r2SCAN + Boltzmann transport with a constant relaxation time predicts that C14 Laves phase ScRe2 (at the r2SCAN equilibrium geometry) (remark: this method missed its lab check on Hall coefficients for a constant mean free path; the mean Hall coefficient's sign depends on the scattering that is assumed) has an ordinary weak-field Hall coefficient at 295 K (negative if electron-like) (field along a) of -0.562 ×10⁻¹⁰ m³/C, an ordinary weak-field Hall coefficient at 295 K (negative if electron-like) (field along c) of 5.81 ×10⁻¹⁰ m³/C and an ordinary weak-field Hall coefficient at 295 K (negative if electron-like) (averaged over directions) of 1.56 ×10⁻¹⁰ m³/C.

r2SCAN with spin–orbit coupling + Boltzmann transport with a constant relaxation time gives monoclinic Pd5As [C2/m] (relaxed using the r2SCAN functional, a the shortest axis and c the longest) (remark: the same calculation in r2SCAN missed its lab check on Hall coefficients for a constant mean free path) an ordinary weak-field Hall coefficient at 295 K (negative if electron-like) (averaged over directions) of -0.563 ×10⁻¹⁰ m³/C.

r2SCAN + Boltzmann transport with electron-phonon scattering gives cubic Li2PtIn [F-43m] (remark: this method missed its lab check on Hall coefficients for a constant mean free path) an ordinary weak-field Hall coefficient at 295 K (negative if electron-like) of 1.01 ×10⁻¹⁰ m³/C and a phonon-limited Hall mobility at 295 K of 11 cm²/(V s).

PBEsol + Boltzmann transport with a constant mean free path gives orthorhombic CaRhSn2 [Cmcm] (after r2SCAN structural relaxation, unit cell with a < c < b) (remark: the same calculation in r2SCAN missed its lab check; a component's sign depends on the scattering that is assumed) an ordinary weak-field Hall coefficient at 295 K (negative if electron-like) (field along a) of -2.06 ×10⁻¹⁰ m³/C, an ordinary weak-field Hall coefficient at 295 K (negative if electron-like) (field along b) of 4.31 ×10⁻¹⁰ m³/C, an ordinary weak-field Hall coefficient at 295 K (negative if electron-like) (field along c) of 2.36 ×10⁻¹⁰ m³/C and an ordinary weak-field Hall coefficient at 295 K (negative if electron-like) (averaged over directions) of 1.54 ×10⁻¹⁰ m³/C.

PBEsol + Boltzmann transport with a constant relaxation time gives orthorhombic Pd2B [Pnnm] (after r2SCAN structural relaxation, unit cell with c < a < b) (remark: the same calculation in r2SCAN missed its lab check on Hall coefficients for a constant mean free path; so anisotropic that a polycrystal's value can lie far from the mean) an ordinary weak-field Hall coefficient at 295 K (negative if electron-like) (field along a) of 1.76 ×10⁻¹⁰ m³/C, an ordinary weak-field Hall coefficient at 295 K (negative if electron-like) (field along b) of -0.200 ×10⁻¹⁰ m³/C, an ordinary weak-field Hall coefficient at 295 K (negative if electron-like) (field along c) of 1.17 ×10⁻¹⁰ m³/C and an ordinary weak-field Hall coefficient at 295 K (negative if electron-like) (averaged over directions) of 0.911 ×10⁻¹⁰ m³/C.

LAK + Boltzmann transport with a constant mean free path predicts that Mg4Rh7P6 [Im-3m] (r2SCAN structure) (remark: the same calculation in r2SCAN missed its lab check) has an ordinary weak-field Hall coefficient at 295 K (negative if electron-like) of 10.8 ×10⁻¹⁰ m³/C.

r2SCAN + Boltzmann transport with a constant relaxation time gives anti-Th3P4-type La4Sb3 (at the r2SCAN equilibrium geometry) (remark: this method missed its lab check on Hall coefficients for a constant mean free path; without dispersion, so weakly bound layers or chains may lie too far apart; the mean Hall coefficient's sign depends on the scattering that is assumed) an ordinary weak-field Hall coefficient at 295 K (negative if electron-like) of 0.940 ×10⁻¹⁰ m³/C.

LAK + Boltzmann transport with a constant mean free path gives cubic Mo3Ni2N [P4_132] (at the r2SCAN equilibrium geometry) (remark: the same calculation in r2SCAN missed its lab check; may not be converged) an ordinary weak-field Hall coefficient at 295 K (negative if electron-like) of 2.45 ×10⁻¹⁰ m³/C.

r2SCAN with spin–orbit coupling + Boltzmann transport with a constant mean free path gives orthorhombic Li2La2Si3 [Cmcm] (after r2SCAN structural relaxation, unit cell with a < c < b) (remark: the same calculation in r2SCAN missed its lab check; the mean Hall coefficient's sign depends on the scattering that is assumed; so anisotropic that a polycrystal's value can lie far from the mean) an ordinary weak-field Hall coefficient at 295 K (negative if electron-like) (field along a) of -43.7 ×10⁻¹⁰ m³/C, an ordinary weak-field Hall coefficient at 295 K (negative if electron-like) (field along b) of 10.4 ×10⁻¹⁰ m³/C, an ordinary weak-field Hall coefficient at 295 K (negative if electron-like) (field along c) of 4.11 ×10⁻¹⁰ m³/C and an ordinary weak-field Hall coefficient at 295 K (negative if electron-like) (averaged over directions) of -9.73 ×10⁻¹⁰ m³/C.

r2SCAN with spin–orbit coupling + Boltzmann transport with a constant relaxation time predicts that SrNi4Sn2 [I4/mcm] (r2SCAN structure) (remark: the same calculation in r2SCAN missed its lab check on Hall coefficients for a constant mean free path) has an ordinary weak-field Hall coefficient at 295 K (negative if electron-like) (field along a) of -0.988 ×10⁻¹⁰ m³/C, an ordinary weak-field Hall coefficient at 295 K (negative if electron-like) (field along c) of -2.41 ×10⁻¹⁰ m³/C and an ordinary weak-field Hall coefficient at 295 K (negative if electron-like) (averaged over directions) of -1.46 ×10⁻¹⁰ m³/C.

r2SCAN with spin–orbit coupling + Boltzmann transport with a constant mean free path predicts that orthorhombic LuNiGe3 [Cmmm] (after r2SCAN structural relaxation, unit cell with c < a < b) (remark: the same calculation in r2SCAN missed its lab check; a component's sign depends on the scattering that is assumed; so anisotropic that a polycrystal's value can lie far from the mean) has an ordinary weak-field Hall coefficient at 295 K (negative if electron-like) (field along a) of -0.657 ×10⁻¹⁰ m³/C, an ordinary weak-field Hall coefficient at 295 K (negative if electron-like) (field along b) of 4.50 ×10⁻¹⁰ m³/C, an ordinary weak-field Hall coefficient at 295 K (negative if electron-like) (field along c) of -2.08 ×10⁻¹⁰ m³/C and an ordinary weak-field Hall coefficient at 295 K (negative if electron-like) (averaged over directions) of 0.590 ×10⁻¹⁰ m³/C.

RPBE + Boltzmann transport with electron-phonon scattering gives hexagonal LuCd2 [P6/mmm] (remark: the same calculation in r2SCAN missed its lab check on Hall coefficients for a constant mean free path; the lattice has imaginary phonons at 295 K in one or more functionals; the phonons aren't converged) an ordinary weak-field Hall coefficient at 295 K (negative if electron-like) (field along a) of -1.29 ×10⁻¹⁰ m³/C, an ordinary weak-field Hall coefficient at 295 K (negative if electron-like) (field along c) of 2.44 ×10⁻¹⁰ m³/C and an ordinary weak-field Hall coefficient at 295 K (negative if electron-like) (averaged over directions) of -0.049 ×10⁻¹⁰ m³/C.